Mn2ZrO6 (P-31m)
functional: PBEsol+DMFT
remark: not the ground state
long-time d-shell moment in the paramagnet (maximum over sites): 2.910 μB
maximum short-time (τ = 0) d-shell moment: 3.113 μB

VCdInBr6 (P312)
functional: PBEsol+DMFT
long-time d-shell moment in the paramagnet (maximum over sites): 3.018 μB
maximum short-time (τ = 0) d-shell moment: 3.156 μB

Ru2LaGeSi (I4mm), on the lattice of LaCo2GeSi
functional: PBEsol+DMFT
long-time d-shell moment in the paramagnet (maximum over sites): 0.099 μB
maximum short-time (τ = 0) d-shell moment: 1.459 μB
m*/m_band: 1.119

NiLaO3 (Imma), +0.75% shear strain between [010] and [001]
functional: PBEsol+DMFT
long-time d-shell moment in the paramagnet (maximum over sites): 0.553 μB
maximum short-time (τ = 0) d-shell moment: 1.345 μB
m*/m_band: 2.609

TiCrNaS4 (Cm), at 10 GPa
functional: PBEsol+DMFT
long-time d-shell moment in the paramagnet (maximum over sites): 2.928 μB
maximum short-time (τ = 0) d-shell moment: 3.183 μB

AgRh2La2 (P2/m), -2.4% biaxial strain in the (001) plane
functional: PBEsol+DMFT
long-time d-shell moment in the paramagnet (maximum over sites): 0.034 μB
maximum short-time (τ = 0) d-shell moment: 1.180 μB
m*/m_band: 1.052

B19 TiAu (Pmma), +1.5% biaxial strain in the (001) plane, other dimensions held
functional: PBEsol+DMFT
long-time d-shell moment in the paramagnet (maximum over sites): 0.621 μB
maximum short-time (τ = 0) d-shell moment: 1.756 μB
m*/m_band: 1.652

WC-type NbN (P-6m2)
functional: PBEsol+DMFT
long-time d-shell moment in the paramagnet (maximum over sites): 0.033 μB
maximum short-time (τ = 0) d-shell moment: 1.566 μB
m*/m_band: 1.071